compound; case; method; remark; ¹¹⁵In NQCC (C_Q) [MHz]
In-Ga-Zn oxide (amorphous, 2:3:1 metal atomic ratio); "In atom (bonded to 6 O; 3.33 Å from the defect) at an O vacancy holding one H (charge +1; as H on metal; the missing O was bonded to 1 In, 1 Ga and 2 Zn; nearest metals Zn at 1.9 Å, Zn at 2.0 Å, Ga at 2.1 Å, In at 2.4 Å and In at 3.3 Å)"; HSE06 on r2SCAN geometries; "such values missed their lab check, which had only other elements; a learned potential made the glass"; 163